TbCoGa5 (P4/mmm): calculated and measured properties

Lattice constant a. Calculations give 4.236 Å with PBE. In the lab it is 4.217 Å (HoCoGa5 type).

Lattice constant c. Calculations give 6.8 Å with PBE. Experiment gives 6.809 Å (HoCoGa5 type).